According to transition-state theory on ωB97M-V//r²SCAN+rVV10, the reaction N-H* + HfCp(NMe2)3 → N-Hf(C5H5)(NMe2)2* + HNMe2 (HfCp(NMe2)3 = (cyclopentadienyl)tris(dimethylamido)hafnium) at a full inhibitor layer of butyltrihydroxysilane (bound by Si(nBu)(OH)3 + NH2* → SiC4H11O3* + NH3; 3.4 per nm²), less one molecule per cell, on a-Si3N4 surface bearing 4.3 NH2 groups and 4.3 NH groups per nm² (10 Pa gas pressure, 1.16 nm² cell) (remark: not checked against measurements; an unconfirmed saddle; its edge-sharing tetrahedra may be unusually reactive; one patch of a glass that a learned potential made; the reference layer relaxed to a lower form; the slab has a lower form; with estimated vibrations) has a log10 of the site-normalised net rate (s⁻¹) at 150 °C, parallel reactions not considered of -15.3, a log10 of the site-normalised net rate (s⁻¹) at 250 °C, parallel reactions not considered of -13.2 and a log10 of the site-normalised net rate (s⁻¹) at 350 °C, parallel reactions not considered of -11.8.
At the r²SCAN+rVV10 level, Hf0.5Zr0.5O2:Ge (Pca2₁, Ge on 6.25% of cation sites) ((111) film, 0% biaxial strain, one Hf15Zr15Ge2O64 SQS) (remark: not checked against measurements) shows a lattice parameter a of 5.285 Å, a b-axis lattice constant of 5.010 Å and a c-axis lattice parameter of 5.044 Å.